Simulation summary

According to RPA@r2SCAN, Hf2TaVC4 (space group I4/mmm) has a ΔEf of -0.8 eV/atom.
At the r2SCAN level, orthorhombic K2CaCdBiSb (space group I212121) (remark: without LO-TO splitting) shows a maximum zone-center phonon frequency (no LO-TO splitting) of 203 cm^-1.
At the rev-vdW-DF2 level, monoclinic GaAl2As2P (space group Cm) (remark: doubtful) shows a conduction-band effective mass of 0.34 m0.
When MnGaGe (P4/nmm) is measured, the ordered moment is 1.66 μB (Cu2Sb type, for Mn, M(I) site). According to AM05, tetragonal MnGaGe (space group P4/nmm) has a density of electronic states g(E) within roughly 0.2 eV on either side of the Fermi level of 0.721 states/eV per atom, a spin polarization around the Fermi energy of -57.64 % and a maximum spin magnetic moment on a single atom of 1.712 Bohr magnetons.
At the r2SCAN+rVV10 level, orthorhombic BaCu2GeSe4 (space group I222) ((001) plane strained biaxially by +1.5%, remaining dimensions unchanged) shows a strain energy of 3.322 meV/atom and a mean biaxial stress (tension positive) of 1.355 GPa.
According to MS-PBEl, trigonal HfMoS3Te (space group P3m1) has a calculated E_gap of 0.0 eV.
At the PET-MAD-S 1.6 (machine-learned potential) level, Sr2Mg2Ag4Al3In (space group Cm) shows a transverse elastic wave velocity in the polycrystal of 2.263 km s⁻¹ and a Debye temperature from elastic constants of 264.1 K.
According to PBEsol, Al5C3N (space group P63mc) (-0.5% uniaxial strain along [11-20]) has a strain energy of 0.255 meV/atom and an axial stress under uniaxial loading (tensile positive) of -1.446 GPa.